DFT results

Formula, Symmetry, System, Functional, Remark, Result
Na2AgTlBr6, "R3, rhombohedral", -, PBEsol, -, cell volume per atom 28.9 Å3/atom
HfMoSe2Te2, "P3m1, trigonal", -, r²SCAN+rVV10, -, ΔH_f -0.71 eV atom⁻¹
Mg5ZnO6, P-3m1, at 5 GPa, MN15-L, -, calculated lowest direct band-gap energy E_dir 4.543 eV
Au2CuAl3, "P-3m1, trigonal", -, PBEsol, without LO-TO splitting, ω_max(Γ) 270 cm^-1
Zr3Bi2, "R-3m, rhombohedral", keeping the Ti3Bi2 lattice, PBEsol, -, density of states within about 0.2 eV of the Fermi energy 0.490 states/eV per atom
ordered Mg0.25Hg0.75S0.5Te0.5, "Pm, monoclinic", +1.6% equibiaxial strain in (001), MN15, -, calculated lowest direct band-gap energy E_dir 1.537 eV
ordered Ta0.75Nb0.25Al, "Pm, monoclinic", -, r2SCAN, -, density of states within about 0.2 eV of the Fermi energy 0.469 states/eV per atom
Ca3Se2Te, "P-3m1, trigonal", under 3 GPa pressure, DD-PBE0, -, calculated E_g 2.26 eV
LaF2I, "R-3m, rhombohedral", -, HSE06+BSE, doubtful, exciton binding energy (lowest direct state) 0.914 eV; spectral position of the lowest-energy bright exciton 3.931 eV; RI at 589 nm (incl. excitons) 2.007
BeZn4SSe4, R3m, -, optB86b-vdW, doubtful: it includes the strain energy of another functional's geometry, ΔH_f -0.73 eV atom⁻¹
ordered Si0.5Ge0.5S2, "I41/a, tetragonal", -, r²SCAN+D3(BJ), -, lowest zone-centre optic mode frequency (negative when imaginary) 42.16 cm^-1
Cd3BeS3Te, P3m1, -, HSE06, -, calculated E_g 0.67 eV